Computed values

Q: What does a mean-field microkinetic model on rev-vdW-DF2 (worse than guessing on published processes) give for thermal Mo ALD on Mo(110) with MoF5 as precursor and AlH3(N(CH3)3) as co-reactant (doses: 10 Pa for 2 s then 100 Pa for 10 s, with 5 s purges) (remark: this model missed its lab check; some by-products' volatility is assumed; saturation is unsure, as dense layers rebuild the surface; no growth of Mo, with solid AlN favoured; that may be false, as this functional puts deposition too far uphill; the co-reactant alone keeps depositing its own metal; a gap in growth may be false, as a full layer can jam in the model)?
A: The net Mo gain per ALD cycle at a substrate temperature of 200 °C is 0.00 atoms/nm².